Calculated properties

Al₂InGaN₄ (P2/m, No. 10)
functional: DFT (PBEsol)
Debye temperature (elastic): 738.6 K

NbTaK₂O₆ (Fm-3m, No. 225)
functional: SevenNet-0 (machine-learned potential)
Debye temperature (elastic): 608.0 K

B₄P₂AsSb (Pmm2, No. 25)
functional: MACE-MPA-0 (machine-learned potential)
Debye temperature (elastic): 530.0 K

Ga₂In₂P₃Sb (Amm2, No. 38)
functional: MACE-MPA-0 (machine-learned potential)
Debye temperature (elastic): 273.6 K

wurtzite AlN (P63mc)
functional: DFT (PBE)
Debye temperature (elastic): 924.9 K
experimental value: Debye temperature = 950 K (hexagonal, from elastic constants, from polycrystalline elastic constants)

wurtzite aluminium antimonide
functional: revPBE
Debye temperature (elastic): 279.9 K
experimental value: AlSb (F-43m): Debye temperature = 292 K

cubic perovskite potassium manganese trifluoride (Pm-3m, No. 221)
functional: DFT (PBE)
Debye temperature (elastic): 383.4 K
experimental value: Debye temperature = 408.7 K (cubic perovskite, 298 K, from elastic constants, from room-temperature elastic constants, Hill average, ultrasonic pulse)

Al₇P₃As₂Sb₂ (R3m, No. 160)
functional: DFT (PBEsol)
Debye temperature (elastic): 383.8 K

Ga₂InN₃ (P6₃mc, No. 186)
functional: DFT (PBE)
Debye temperature (elastic): 498.5 K

HfZr3O8 (C222)
functional: DFT (PBE)
Debye temperature (elastic): 378.8 K

Co₂MoTi (Fm-3m, No. 225)
functional: DFT (PBE)
Debye temperature (elastic): 411.8 K

Zn₂Be₂S₃Se (P3m1, No. 156)
functional: DFT (PBEsol)
Debye temperature (elastic): 426.9 K

ordered InP₀.₅As₀.₅ (Pm, No. 6)
functional: PET-OMat-S (machine-learned potential)
Debye temperature (elastic): 260.8 K

B1 hafnium mononitride
functional: PET-OMAD-S (machine-learned potential)
Debye temperature (elastic): 495.1 K
experimental value: Debye temperature = 291 K (NaCl type, 298 K, diffraction, X-ray Debye-Waller factors)

GeSn₂N₄ (P2₁/m, No. 11)
functional: PET-MAD-S 1.6 (machine-learned potential)
Debye temperature (elastic): 369.4 K

Co (Fm-3m)
functional: DFT-LDA
Debye temperature (elastic): 547.4 K
experimental value: Debye temperature = 410 K (cubic)

wurtzite CdTe (P63mc), started as Cmc21
functional: DFT-LDA
Debye temperature (elastic): 163.5 K
experimental value: CdTe (zincblende, F-43m): Debye temperature = 160 K (calorimetric, low-temperature limit)

AlNbO4 (I-4m2)
functional: DFT (PBEsol)
Debye temperature (elastic): 573.7 K

Ge₇C (Cm, No. 8)
functional: MACE-MPA-0 (machine-learned potential)
Debye temperature (elastic): 303.2 K

MgZnSe2 (P3m1)
functional: DFT (PBE)
Debye temperature (elastic): 249.9 K

Ga₂In₄P₃As₃ (Cm, No. 8)
functional: PET-MAD-S 1.6 (machine-learned potential)
Debye temperature (elastic): 290.8 K

Ta₂Mg₄S₉ (P-3c1, No. 165)
functional: DFT (PBEsol)
Debye temperature (elastic): 250.2 K

CuPt-ordered In₀.₅Ga₀.₅Sb
functional: DFT (PBE)
remark: doubtful
Debye temperature (elastic): 208.1 K

ordered KCl₀.₂Br₀.₈ (I4/mmm, No. 139)
functional: PBEsol+D3
Debye temperature (elastic): 178.9 K
experimental value: KCl0.2Br0.8 (alloy, Fm-3m): Debye temperature = 179 K (single crystal, from elastic constants)